{"formula": "Sc2Ni3Si", "sg": "P63/mmc", "xc": "DFT (PBE)", "density [g/cc]": 5.83, "E_hull (compound itself excluded from the hull) [meV/atom]": -29, "crystal binding energy relative to isolated atoms [eV atom⁻¹]": 5.25, "total density of states (TDOS) at EF [per eV per atom]": 0.52}
{"formula": "tetragonal Eu2TiO3Br", "sg": "P4/nmm, No. 129", "xc": "DFT (PBE)", "density [g/cc]": 6.37, "E_hull (compound itself excluded from the hull) [meV/atom]": 77, "crystal binding energy relative to isolated atoms [eV atom⁻¹]": 5.52, "total density of states (TDOS) at EF [per eV per atom]": 0.44}
{"formula": "DyAlGe", "sg": "Cmcm", "xc": "DFT (PBE)", "density [g/cc]": 7.10, "E_hull (compound itself excluded from the hull) [meV/atom]": -34, "total density of states (TDOS) at EF [per eV per atom]": 0.28}
{"formula": "orthorhombic Mn3Ni2PdAs3", "sg": "Imm2, No. 44", "xc": "r2SCAN meta-GGA", "density [g/cc]": 7.21, "E_hull (compound itself excluded from the hull) [meV/atom]": 27, "crystal binding energy relative to isolated atoms [eV atom⁻¹]": 3.93, "total density of states (TDOS) at EF [per eV per atom]": 0.31}
{"formula": "tetragonal Ta3Fe2SiC3", "sg": "P4/mmm, No. 123", "xc": "r2SCAN meta-GGA", "density [g/cc]": 11.63, "E_hull (compound itself excluded from the hull) [meV/atom]": 53, "crystal binding energy relative to isolated atoms [eV atom⁻¹]": 7.23, "total density of states (TDOS) at EF [per eV per atom]": 0.23}
{"formula": "TcSb2O5", "sg": "C2/m", "xc": "r2SCAN meta-GGA", "density [g/cc]": 5.40, "E_hull (compound itself excluded from the hull) [meV/atom]": 114, "crystal binding energy relative to isolated atoms [eV atom⁻¹]": 4.58}
{"formula": "hexagonal SmPtSb", "sg": "P63mc, No. 186", "xc": "r2SCAN meta-GGA", "density [g/cc]": 10.98, "E_hull (compound itself excluded from the hull) [meV/atom]": 81, "total density of states (TDOS) at EF [per eV per atom]": 0.24}
{"formula": "tetragonal RbKHgS2", "sg": "P4/nmm, No. 129", "xc": "r2SCAN meta-GGA", "density [g/cc]": 3.58, "E_hull (compound itself excluded from the hull) [meV/atom]": 5, "crystal binding energy relative to isolated atoms [eV atom⁻¹]": 2.60}
{"formula": "tetragonal YbNi2Ge2", "sg": "I4/mmm, No. 139", "xc": "r2SCAN meta-GGA", "density [g/cc]": 9.09, "E_hull (compound itself excluded from the hull) [meV/atom]": -54, "crystal binding energy relative to isolated atoms [eV atom⁻¹]": 4.45, "total density of states (TDOS) at EF [per eV per atom]": 0.87}
{"formula": "As", "sg": "R3m", "xc": "r2SCAN+rVV10", "density [g/cc]": 5.49, "E_hull (compound itself excluded from the hull) [meV/atom]": 100, "crystal binding energy relative to isolated atoms [eV atom⁻¹]": 2.96, "total density of states (TDOS) at EF [per eV per atom]": 0.39, "observed": "As (R-3m): cohesive energy = 302.5 kJ/mol; As (grey, trigonal, R-3m): density = 5.73 g/cm³ (298 K)"}
{"formula": "monoclinic UMn2BiN", "sg": "P21/m, No. 11", "xc": "r2SCAN+rVV10", "density [g/cc]": 10.09, "E_hull (compound itself excluded from the hull) [meV/atom]": 79, "crystal binding energy relative to isolated atoms [eV atom⁻¹]": 4.69, "total density of states (TDOS) at EF [per eV per atom]": 0.75}
{"formula": "UTa4C5", "sg": "C2/m", "xc": "r2SCAN meta-GGA", "density [g/cc]": 14.32, "E_hull (compound itself excluded from the hull) [meV/atom]": 8, "crystal binding energy relative to isolated atoms [eV atom⁻¹]": 8.18, "total density of states (TDOS) at EF [per eV per atom]": 0.41}